DFT results

r²SCAN run on Ba₂AgGa (No. 11) finished: 5p-projected electron count per Ba site in the occupied bands = 6.0, centroid of the occupied Ba 5p PDOS (E_F = 0) = -14.34 eV, 4d-projected electron count per Ag site in the occupied bands = 9.8, centroid of the occupied Ag 4d PDOS (E_F = 0) = -5.02 eV, 4s-projected electron count per Ga site in the occupied bands = 1.6, centroid of the occupied Ga 4s PDOS (E_F = 0) = -5.78 eV
r²SCAN+U run on Cu7Mn11O24 (C2/m) finished: 3d-projected electron count per Cu site in the occupied bands = 9.6, occupied Cu 3d band centre relative to the VBM = -2.04 eV, 3d-projected electron count per Mn site in the occupied bands = 4.9, occupied Mn 3d band centre relative to the VBM = -5.02 eV, 2p-projected electron count per O site in the occupied bands = 5.0, occupied O 2p band centre relative to the VBM = -4.90 eV
r²SCAN run on ScPd₂In₂ (No. 166) finished: 5p-projected electron count per In site in the occupied bands = 2.3, centroid of the occupied In 5p PDOS (E_F = 0) = -3.38 eV
r²SCAN run on ScNbCr4 (F-43m) finished: 3d-projected electron count per Sc site in the occupied bands = 1.8, centroid of the occupied Sc 3d PDOS (E_F = 0) = -1.48 eV, 4d-projected electron count per Nb site in the occupied bands = 4.3, centroid of the occupied Nb 4d PDOS (E_F = 0) = -1.63 eV, 3d-projected electron count per Cr site in the occupied bands = 5.1, centroid of the occupied Cr 3d PDOS (E_F = 0) = -1.78 eV
r²SCAN run on NaTb(SO₄)₂·H₂O (No. 152) finished: 5d-projected electron count per Tb site in the occupied bands = 1.2, occupied Tb 5d band centre relative to the VBM = -3.84 eV, 1s-projected electron count per H site in the occupied bands = 0.3, occupied H 1s band centre relative to the VBM = -6.59 eV, 3p-projected electron count per S site in the occupied bands = 1.2, occupied S 3p band centre relative to the VBM = -5.97 eV
r²SCAN run on Ti₃IrO (No. 140) finished: 3d-projected electron count per Ti site in the occupied bands = 2.8, centroid of the occupied Ti 3d PDOS (E_F = 0) = -2.33 eV, 5d-projected electron count per Ir site in the occupied bands = 8.0, centroid of the occupied Ir 5d PDOS (E_F = 0) = -3.35 eV, 2p-projected electron count per O site in the occupied bands = 4.9, centroid of the occupied O 2p PDOS (E_F = 0) = -8.08 eV
r²SCAN run on MgNb₃Fe₈ (No. 160) finished: 4d-projected electron count per Nb site in the occupied bands = 4.4, centroid of the occupied Nb 4d PDOS (E_F = 0) = -2.43 eV, 3d-projected electron count per Fe site in the occupied bands = 6.8, centroid of the occupied Fe 3d PDOS (E_F = 0) = -2.56 eV
r²SCAN run on Pd₂Cu₁₃ (No. 2) finished: 4d-projected electron count per Pd site in the occupied bands = 9.5, centroid of the occupied Pd 4d PDOS (E_F = 0) = -3.17 eV, 3d-projected electron count per Cu site in the occupied bands = 9.8, centroid of the occupied Cu 3d PDOS (E_F = 0) = -2.87 eV
r²SCAN run on Sc₂SbS (No. 62) finished: 3p-projected electron count per S site in the occupied bands = 4.8, centroid of the occupied S 3p PDOS (E_F = 0) = -4.96 eV
r²SCAN run on Mg₈Ru (No. 139) finished: 4d-projected electron count per Ru site in the occupied bands = 8.2, centroid of the occupied Ru 4d PDOS (E_F = 0) = -1.54 eV
r²SCAN run on FeCo7 (Immm) finished: 3d-projected electron count per Fe site in the occupied bands = 6.7, centroid of the occupied Fe 3d PDOS (E_F = 0) = -3.40 eV, 3d-projected electron count per Co site in the occupied bands = 7.7, centroid of the occupied Co 3d PDOS (E_F = 0) = -3.25 eV
r²SCAN run on Zn (R-3m) finished: 3d-projected electron count per Zn site in the occupied bands = 10, centroid of the occupied Zn 3d PDOS (E_F = 0) = -7.90 eV
r²SCAN+rVV10 run on Cs₂BaThSe₄ (No. 10) finished: 5p-projected electron count per Cs site in the occupied bands = 6.0, occupied Cs 5p band centre relative to the VBM = -8.07 eV, 5p-projected electron count per Ba site in the occupied bands = 6.0, occupied Ba 5p band centre relative to the VBM = -11.85 eV, 6d-projected electron count per Th site in the occupied bands = 2.2, 5f-projected electron count per Th site in the occupied bands = 0.6
r²SCAN+rVV10 run on Ac2SnAt2 (R-3m) finished: 5p-projected electron count per Sn site in the occupied bands = 3.2, occupied Sn 5p band centre relative to the VBM = -0.67 eV, 6p-projected electron count per At site in the occupied bands = 5.2, occupied At 6p band centre relative to the VBM = -3.10 eV
r²SCAN run on ZrPd₁₂Sn₃ (No. 123) finished: 5p-projected electron count per Sn site in the occupied bands = 2.4, centroid of the occupied Sn 5p PDOS (E_F = 0) = -4.42 eV
r²SCAN run on AgBiVO₅ (No. 15) finished: 4d-projected electron count per Ag site in the occupied bands = 9.9, centroid of the occupied Ag 4d PDOS (E_F = 0) = -1.71 eV, 6s-projected electron count per Bi site in the occupied bands = 1.4, centroid of the occupied Bi 6s PDOS (E_F = 0) = -8.71 eV, 6p-projected electron count per Bi site in the occupied bands = 1.1, centroid of the occupied Bi 6p PDOS (E_F = 0) = -5.18 eV
r²SCAN+rVV10 run on RbGdP2S6 (P-1) finished: 3p-projected electron count per S site in the occupied bands = 4.6, occupied S 3p band centre relative to the VBM = -2.19 eV
r²SCAN run on BaAcF₅ (No. 15) finished: 2p-projected electron count per F site in the occupied bands = 5.7, occupied F 2p band centre relative to the VBM = -1.06 eV
r²SCAN run on K₃NpO₄(O₂)₂ (No. 14) finished: 3p-projected electron count per K site in the occupied bands = 6.0, occupied K 3p band centre relative to the VBM = -12.69 eV, 6d-projected electron count per Np site in the occupied bands = 1.7, occupied Np 6d band centre relative to the VBM = -4.06 eV, 5f-projected electron count per Np site in the occupied bands = 3.7, occupied Np 5f band centre relative to the VBM = -2.63 eV
r²SCAN run on Sc₄Co₃Au (No. 123) finished: 3d-projected electron count per Sc site in the occupied bands = 2.0, centroid of the occupied Sc 3d PDOS (E_F = 0) = -1.88 eV, 3d-projected electron count per Co site in the occupied bands = 7.8, centroid of the occupied Co 3d PDOS (E_F = 0) = -1.99 eV, 5d-projected electron count per Au site in the occupied bands = 9.5, centroid of the occupied Au 5d PDOS (E_F = 0) = -5.59 eV
r²SCAN run on K₂CaV₂O₇ (No. 2) finished: 3p-projected electron count per K site in the occupied bands = 6.0, occupied K 3p band centre relative to the VBM = -11.21 eV, 3d-projected electron count per V site in the occupied bands = 3.0, occupied V 3d band centre relative to the VBM = -2.80 eV, 2p-projected electron count per O site in the occupied bands = 4.9, occupied O 2p band centre relative to the VBM = -1.74 eV
r²SCAN+U run on SrMoO₃ (strontium molybdate(IV)) (No. 2) finished: 4d-projected electron count per Mo site in the occupied bands = 3.8, occupied Mo 4d band centre relative to the VBM = -4.31 eV, 2p-projected electron count per O site in the occupied bands = 5.1, occupied O 2p band centre relative to the VBM = -4.23 eV
r²SCAN run on Sc₂Ni₃B₆ (No. 65) finished: 3d-projected electron count per Sc site in the occupied bands = 1.8, centroid of the occupied Sc 3d PDOS (E_F = 0) = -3.16 eV, 3d-projected electron count per Ni site in the occupied bands = 8.7, centroid of the occupied Ni 3d PDOS (E_F = 0) = -2.79 eV, 2p-projected electron count per B site in the occupied bands = 2.7, centroid of the occupied B 2p PDOS (E_F = 0) = -4.59 eV
r²SCAN+U run on TlZn₂PuCl₈ (No. 148) finished: 6s-projected electron count per Tl site in the occupied bands = 2.0, occupied Tl 6s band centre relative to the VBM = -3.82 eV, 6p-projected electron count per Tl site in the occupied bands = 0.6, 3d-projected electron count per Zn site in the occupied bands = 10, occupied Zn 3d band centre relative to the VBM = -5.94 eV, 6d-projected electron count per Pu site in the occupied bands = 1.7
r²SCAN+rVV10 run on C₁₁H₁₄ClNO₂ (No. 4) finished: 2p-projected electron count per C site in the occupied bands = 2.8, occupied C 2p band centre relative to the VBM = -4.67 eV, 1s-projected electron count per H site in the occupied bands = 0.7, occupied H 1s band centre relative to the VBM = -5.35 eV, 2p-projected electron count per O site in the occupied bands = 4.7, occupied O 2p band centre relative to the VBM = -3.23 eV
r²SCAN run on olivine LiCdPO₄ finished: 4d-projected electron count per Cd site in the occupied bands = 9.9, occupied Cd 4d band centre relative to the VBM = -5.90 eV, 3p-projected electron count per P site in the occupied bands = 1.1, occupied P 3p band centre relative to the VBM = -4.82 eV, 2p-projected electron count per O site in the occupied bands = 5.1, occupied O 2p band centre relative to the VBM = -2.66 eV
r²SCAN run on SrAl₂O(BO₃)₂ (No. 167) finished: 3p-projected electron count per Al site in the occupied bands = 0.7, occupied Al 3p band centre relative to the VBM = -3.31 eV, 2p-projected electron count per B site in the occupied bands = 1.0, occupied B 2p band centre relative to the VBM = -4.50 eV, 2p-projected electron count per O site in the occupied bands = 5.1, occupied O 2p band centre relative to the VBM = -2.59 eV
r²SCAN+rVV10 run on Mg₆Bi₃Sb (No. 36) finished: 6s-projected electron count per Bi site in the occupied bands = 1.8, occupied Bi 6s band centre relative to the VBM = -10.76 eV, 6p-projected electron count per Bi site in the occupied bands = 4.9, occupied Bi 6p band centre relative to the VBM = -2.19 eV, 5s-projected electron count per Sb site in the occupied bands = 1.8, occupied Sb 5s band centre relative to the VBM = -8.91 eV
r²SCAN+rVV10 run on K₂SnBr₄ (No. 18) finished: 3p-projected electron count per K site in the occupied bands = 6.0, occupied K 3p band centre relative to the VBM = -12.95 eV, 5s-projected electron count per Sn site in the occupied bands = 2.0, occupied Sn 5s band centre relative to the VBM = -5.02 eV, 5p-projected electron count per Sn site in the occupied bands = 1.4, 4p-projected electron count per Br site in the occupied bands = 5.6
r²SCAN run on K4PaTa3O12 (Im-3m) finished: 5d-projected electron count per Ta site in the occupied bands = 2.3, occupied Ta 5d band centre relative to the VBM = -3.43 eV, 2p-projected electron count per O site in the occupied bands = 4.9, occupied O 2p band centre relative to the VBM = -2.12 eV
r²SCAN run on Ti₆AlSb₂ (No. 189) finished: 5p-projected electron count per Sb site in the occupied bands = 3.9, centroid of the occupied Sb 5p PDOS (E_F = 0) = -3.63 eV
r²SCAN run on TiMn₄Pd₁₅ (No. 123) finished: 3d-projected electron count per Ti site in the occupied bands = 2.6, centroid of the occupied Ti 3d PDOS (E_F = 0) = -2.58 eV, 3d-projected electron count per Mn site in the occupied bands = 5.4, centroid of the occupied Mn 3d PDOS (E_F = 0) = -2.97 eV, 4d-projected electron count per Pd site in the occupied bands = 9.4, centroid of the occupied Pd 4d PDOS (E_F = 0) = -2.78 eV